We ran r²SCAN on an excess Co atom in non-crystalline Y2Si2O7 (in the +1 charge state, mean over the most stable site of each cell) (remark: a learned potential made the glass) and found that its electrons lost by Co according to Bader charge analysis is 0.80 e and its total spin magnetic moment is 2 μ_B.